Calculated properties

formula  space group  system  method  remark  result
zincblende zinc telluride  -  antimony substitutional on tellurium (Sb_Te), site fraction 1/16  r2SCAN  doubtful: it includes the strain energy of another functional's geometry  energy of substitution 1.65 eV
Al1 H1 Se2  #62  neutral vacant selenium site (Va_Se) (3-fold site), 32-atom supercell, referenced to the pure elements  SevenNet-0+D3(BJ) (machine-learned potential)  -  formation energy E_f 1.58 eV
Cd1 Hg1 S4 Zn2  #156  -  PBEsol  -  hole effective mass (harmonic mean over directions) 0.322 m0; VRH shear modulus G 22.90 GPa; Young's modulus (Voigt–Reuss–Hill average) 61.66 GPa; elastic constant C11 93.41 GPa; elastic constant C12 51.09 GPa
Al1 In1 S3  #161  neutral native aluminum interstitial (Al_i), 30-atom supercell, referenced to the pure elements  r2SCAN  -  formation energy E_f 1.92 eV